Simulation summary

cubic W (space group Im-3m), [0-11] step (for a miscut toward (100)) on the (211) surface, no reconstruction, monolayer-high, from the (411) vicinal surface with 4.6 Å wide terraces | r²SCAN+rVV10 on rescaled PBEsol geometries (remark: such dipoles came out smaller than the few measured ones) | step dipole moment per repeat unit (positive when it reduces the work function) 0.167 D
rutile GeO2 (space group P42/mnm), Al on Ge's site next to N on O's site, charge +4, C1 symmetry | HSE06 at r²SCAN's lattice (remark: the defect has a further local mode, which wasn't calculated; further local modes may be missing) | average distance between the defect N atom and 2 neighboring O atoms 1.250 angstrom | average distance between the defect Al atom and 3 neighboring O atoms 1.733 angstrom
shorted FeCAP made of (001)-oriented Pca21 HfO2 and (111)-oriented, titanium-terminated TiN electrodes, 10 cation layers, rock-salt TiN strained to match the film, abrupt interfaces, single domain, polarization referenced to cubic fluorite | TASK on r²SCAN+rVV10 geometries (remark: the same calculation in r2SCAN+rVV10 missed its lab check; includes any change in the interface's bonding) | electron barrier change ΔΦn upon polarization switching (away from the electrode minus toward it) -0.07 eV
first transition state (TS1) for breaking the Si-N bond of the Si3N4 model cluster Si(OH)3-NHSiH3 with OH⁻(aq), 1 further explicit water, etchant at 1 mol/L, associative path; at this point: Si-O forms and H transfer | ωB97M-V/SMD//B3LYP-D4 | WBI(Si–N_leaving) 0.74 | net atomic charge of the silicon centre from intrinsic atomic orbitals 1.85 e | IAO charge on the leaving N -1.20 e | forming-bond Si–O Wiberg index 0.20
indium on the hafnium site near the interface of a-HfO2 on a-InGa3Zn2O8, z = 1.4 Å into a-HfO2 (z = 0 at interface 2), bonding neighbors: 6 O | HSE06 (remark: one site in one model; a metastable level; the glass itself may hold the carrier; this method missed its lab check) | trap energy ET − EV for the 0/-1 transition, with respect to the a-InGa3Zn2O8 valence band 0.97 eV | separation between the amorphous InGa3Zn2O8 conduction-band edge and the 0/-1 trap level, EC − Et 1.89 eV | trap energy ET − EV for the 0/-1 transition, with respect to the a-HfO2 valence band 0.89 eV | separation between the amorphous HfO2 conduction-band edge and the 0/-1 trap level, EC − Et 4.66 eV
Zn(C2H5)2 on Ir(111) with 1.9 hfac nm⁻² preadsorbed, 1.61 nm² cell, hfac: hexafluoroacetylacetonate | RPBE//rev-vdW-DF2 (remark: the same calculation in rev-vdW-DF2 missed its lab check on clean surfaces) | adsorption energy E_ads (negative = bound) 0.93 eV
additional Cl atom in a-Ti42C17N41, no ZPVE, mean of per-cell values | r2SCAN (remark: not checked against measurements; the glass itself settled at a saddle, which makes this unsure; an unconverged hop may be higher; leaves out a cell with no converged saddle; for H in metallic glasses such barriers are mostly above the measured ones; a learned potential made the glass) | activation energy Qp for permeation from gaseous Cl2 on a per-atom basis 2.97 eV
cubic Ag (space group Fm-3m), pair of substitutional In and Mn atoms on the Ag sublattice, supercell size: 108 sites | r2SCAN (remark: this method missed its lab check on indium's pairs in Cu and Ag) | maximum binding energy among the configurations examined (attraction positive) 0.006 eV
reaction 3 Al(C2H5)3(g) + 1/2 [NiCl2]2(g) → NiAl(s) + 2 Al(C2H5)2Cl(g) + 5/2 C2H4(g) + 5/2 C2H6(g) | rev-vdW-DF2 (remark: this method missed its lab check, putting depositions too far uphill) | reaction energy (electronic) -4.29 eV | reaction free energy ΔG(T = 200 °C, pi = 1 bar for each gas) -6.29 eV | reaction free energy ΔG(T = 300 °C, pi = 1 bar for each gas) -6.68 eV | reaction free energy ΔG(T = 400 °C, pi = 1 bar for each gas) -7.06 eV
w-AlN, complex formed by Zn on the Al site and an Al vacancy (Zn_Al–V_Al), spin-polarized, total moment 3 μB at charge state +1 and 2 μB at charge state 0 | r2SCAN (remark: the same atoms are lower as another defect; the spin is unsure; may be a broken-symmetry spin state; such energies were too low in their lab check) | vertical transition energy for radiative electron capture, initial charge state +1 4.31 eV | vertical absorption energy for exciting a valence band electron to the defect at charge +1 0.60 eV
pristine Ru(0001), band of the antisymmetric deformation of CH3 bonded to three Ru (6 modes per cell) at the reacting site after the step AlMe2* → AlMe* + Me* (earlier: AlMe3 monomer dissociates at its bond to Me), simulation cell of 1.0 nm² | rev-vdW-DF2 (remark: not checked against measurements; one Me had left the Al atom beforehand, which the equation doesn't show; the product may have lower forms) | per-cell infrared absorption intensity for light polarized normal to the surface 0.3 km/mol
a-InGaO (In:Ga = 1:2), H atom (neighbours Ga at 1.70 Å (which has 4 O), In at 2.00 Å (5 O); nearest O at 2.35 and 2.40 Å) at an O vacancy with one H 2.7 Å away (charge -1; as H on metal; the missing O was bonded to 1 In and 2 Ga; the metals nearest to the vacant site are Ga at 0.8 Å, In at 2.3 Å, Ga at 2.8 Å, Ga at 3.2 Å and Ga at 3.5 Å) | r2SCAN (remark: such values missed their lab check, which had only other elements; a learned potential made the glass; metals trap two of the electrons, and in HSE06 such forms are almost never as stable as charge +1) | ²H C_Q 0.040 MHz | EFG asymmetry parameter η 0.52
gaseous MoH2(EtCp)(SiH3) | PBE0-D3(BJ)//ωB97X-D3(BJ) | singlet–triplet gap (ES − ET) 18.9 kJ mol⁻¹
the reaction SiH3Cl* → SiH2Cl* + H* on Si-terminated Mo3Si(110) precovered with 3.7 N(CH3)2 per nm², 1.35 nm² cell | RPBE//rev-vdW-DF2 (remark: not checked against measurements; an adsorbed state may be short-lived; the layer rearranges into a higher form than its reference, and a lower one may exist; the search may have missed a lower arrangement of the layer) | reaction energy relative to isolated adsorbed species, without coadsorbate interactions 0.16 eV
parallel-plate capacitor of wurtzite-type AlN(0001) with both Pt(111) plates grounded, 8 cation planes thick, fcc Pt strained to fit the film, abrupt single-domain model, with 1/3 H added for each outermost cation at its top interface, at the top electrode | LDA on r²SCAN+rVV10 geometries (remark: the same calculation in r2SCAN+rVV10 missed its lab check; an electrode reconstructed; includes any change in the interface's bonding) | electron barrier change ΔΦn upon polarization switching (away from the electrode minus toward it) 0.05 eV
a-InGaO (In:Ga = 1:5), Ga atom (bonded to 4 O; 3.81 Å from the defect) at an O vacancy holding two H (charge 0; as two H on metals; the missing O was bonded to 3 Ga; nearest metals Ga at 1.9 Å, Ga at 2.0 Å, Ga at 2.1 Å, Ga at 3.7 Å and Ga at 3.9 Å) | r2SCAN (remark: such values missed their lab check; a learned potential made the glass) | quadrupole interaction constant C_Q of the ⁷¹Ga nucleus -14.5 MHz | EFG asymmetry parameter η 0.44
Ga-doped wurtzite CdS (P6₃mc) with 6.25% of the Cd sites replaced by Ga (1.2×10²¹ cm⁻³), periodically repeated neutral impurity, at the pure host's r2SCAN+rVV10 lattice constants, SOC not included | r2SCAN (remark: the same calculation in HSE06 missed its lab check) | rigid-band optical mass m*_opt along c of the undoped crystal at matched electron density 0.487 m₀ | rigid-band optical mass m*_opt perpendicular to c of the undoped crystal at matched electron density 0.519 m₀
RhCl(PF3)2* → Rh(PF3)2* + Cl* on Rh(211) precovered with 11.2 B/nm², A = 1.78 nm² | r²SCAN+rVV10//rev-vdW-DF2 (remark: the same calculation in rev-vdW-DF2 missed its lab check on clean surfaces' barriers; the surface itself rearranges; only an estimate, as no saddle converged; the slab's lower magnetic state isn't used) | saddle-point energy with respect to the gaseous reactant -4.35 eV
a single Nb adatom on Al(100) | r²SCAN+rVV10 (remark: the adatom is metastable, as it's lower once it enters or rearranges the surface; functionals disagree on its spin) | d(ad–Al), shortest, most stable site 2.61 angstrom | height h at the preferred adsorption site, above the top atom of the clean surface 1.44 angstrom | adatom spin moment magnitude (Hirshfeld) at the preferred adsorption site 1.50 μ_B
gas-phase conversion of BCl2NH2 to BCl(NH2)2 via protonolysis by NH3 with release of HCl | r²SCAN-D4//ωB97X-D3(BJ) (remark: the same calculation in ωB97M-V missed its lab check on activation energies) | enthalpy barrier at 298 K with respect to the free reactants on the singlet potential energy surface 24.7 kJ mol⁻¹
HCOOH* dissociation to HCOO* + H* on (CH3)3CN/Mo(321) with 3.0 (CH3)3CN species/nm², A = 1.67 nm² | optB88-vdW//rev-vdW-DF2 (remark: the same calculation in rev-vdW-DF2 missed its lab check on clean surfaces' barriers; the layer has a lower arrangement that the search missed; counts from the reactant's rearranged layer; the search may have missed a lower arrangement of the layer; any barrier to entering the layer is left out) | saddle-point energy with respect to the gaseous reactant -0.88 eV
an extra La atom in amorphous Ru72B28, relaxed from the largest voids, mean over sites | RPBE on r²SCAN geometries (remark: not checked against measurements; a learned potential made the glass) | dissolution energy relative to bulk La 0.64 eV
gaseous SiFCl2I, name: dichlorofluoroiodosilane | G0W0@ωB97X-D3(BJ)//ωB97X-D3(BJ) | binding energy of occupied level 7, counted from the highest, with levels of like energy grouped 14.6 eV | binding energy of occupied level 8, counted from the highest, with levels of like energy grouped 16.7 eV | binding energy of occupied level 9, counted from the highest, with levels of like energy grouped 16.9 eV | binding energy of occupied level 10, counted from the highest, with levels of like energy grouped 19.2 eV
a-InZnO (In:Zn = 1:3), Zn atom (bonded to 4 O; 3.99 Å from the defect) at an O vacancy with one H 3.5 Å away (charge -1; as H on metal; the missing O was bonded to 1 In and 3 Zn; the metals nearest to the vacant site are Zn at 1.5 Å, Zn at 2.0 Å, Zn at 2.1 Å, In at 2.1 Å and In at 3.5 Å) | r2SCAN (remark: not checked against measurements; a learned potential made the glass; it may ionize in a larger cell; metals trap two of the electrons, and in HSE06 such forms are almost never as stable as charge +1; without the cell's charged background, about 0.2 eV higher per unit of positive charge; with the core hole its sign may differ) | ΔEB(Zn 1s, initial state) with respect to the pristine-film Zn average -0.35 eV | initial-state Zn 1s core-level shift (CLS) from the same atom's binding energy in the pristine structure -0.20 eV
amorphous In-Ga-Zn-O (In:Ga:Zn = 2:1:2), O atom (bonded to 1 In, 1 Ga and 1 Zn; 3.07 Å from the defect) at interstitial H (charge -1; as a hydroxyl; nearest metals Zn at 2.4 Å, In at 2.5 Å, Zn at 2.6 Å, Zn at 3.0 Å and In at 3.0 Å) | r2SCAN (remark: not checked against measurements; a learned potential made the glass; it may ionize in a larger cell; metals trap two of the electrons, and in HSE06 such forms are almost never as stable as charge +1; includes a lasting rearrangement of the glass; without the cell's charged background, about 0.2 eV higher per unit of positive charge; with the core hole its sign may differ) | ΔEB(O 1s, initial state) with respect to the pristine-film O average 0.22 eV | initial-state O 1s core-level shift (CLS) from the same atom's binding energy in the pristine structure 0.02 eV
hexagonal Al3Zr4 (space group P6/mmm), complex formed by O in an interstitial position and an Al vacancy (O_i–V_Al) | r2SCAN (remark: not checked against measurements; a lower pair with a displaced host atom isn't counted) | E_f − E_f,min for O sites, Zr-rich limit bounded by zero native defect formation energy 0.47 eV | E_f − E_f,min for O sites, Al-rich limit bounded by zero native defect formation energy 2.25 eV | formation energy above that of the most favorable O site, for chemical potentials at the middle of their allowed range 1.36 eV
Ga(CH3)3 + SiF4 → Ga(CH3)2F + SiF3CH3 (gas-phase ligand exchange) | ωB97X-D3(BJ) | entropy of reaction at 298 K and 1 bar 19.0 J/(mol K) | ZPE correction to ΔH_rxn 1.8 kJ mol⁻¹
ZrN (space group Fm-3m), randomly placed W atoms on Zr sites, 12.0 per 100 lattice sites, or 24% of the Zr sites | r²SCAN on PBEsol geometries | approximate Zr share of the projected DOS at the Fermi level 48 % | approximate N share of the projected DOS at the Fermi level 16 % | approximate W share of the projected DOS at the Fermi level 37 %
bare TiSi2 (001) substrate (C54 phase), C atom (bonded to 3 H and N; one of 8 alike) of intact adsorbed Zr(NMe2)4, surface concentration Γ = 0.64 nm⁻² | PBEsol ΔSCF on r²SCAN+rVV10 geometries (remark: not checked against measurements; the thin slab distorts; the surface is metastable, as it has a lower form; a bond of the surface opens) | core-level C 1s binding-energy shift (relative to C bonded to 3 H and N in gaseous Zr(NMe2)4, a mean over 8 such atoms, after adding the adsorbate-free surface's work function) -1.21 eV
amorphous In-Zn oxide (In:Zn = 1:5), Zn atom (bonded to 4 O; 3.76 Å from the defect) at an O vacancy holding one H (charge +1; as H on metal; the missing O was bonded to 2 In and 2 Zn; nearest metals Zn at 1.9 Å, In at 2.2 Å, In at 2.4 Å, Zn at 2.7 Å and Zn at 3.6 Å) | r2SCAN (remark: such values missed their lab check; a learned potential made the glass) | nuclear quadrupole coupling constant C_Q of ⁶⁷Zn 14.1 MHz | EFG asymmetry parameter η 0.45
Ni(PF3)* ⟶ Ni* + PF3* dissociation on the Al-terminated (10-11) facet of Ni2Al3 | harmonic transition-state theory on rev-vdW-DF2 (remark: this method missed its lab check on barriers; an adsorbate has partly split; the barrier may be too low, as DFT didn't follow the whole path; an earlier saddle may be higher) | log10 kb (s⁻¹ per site, unit coverages) at 300 °C 2.7
aqueous HF + H3PO4 etch step that breaks the Si-O bond of the SiO2 model cluster Si(OH)F2-OSi(OH)3, microsolvated by 3 additional H2O, c(preassociated etchant) = 1 mol/L, associative path | LC-ωPBE-D3(BJ)/SMD//B3LYP-D4 (remark: this method missed its lab check; the change with temperature is unreliable) | log10 of the Eyring rate constant per bond (s⁻¹) at 80 °C and 1 M preassociated etchant 4.8 | log10 of the Eyring rate constant per bond (s⁻¹) at 160 °C and 1 M preassociated etchant 4.2